According to r2SCAN meta-GGA, orthorhombic Tm4SiC2 in #63 has a ρ of 9.03 g/cm^3 and a density of states at the Fermi energy of 0.267 per eV per atom.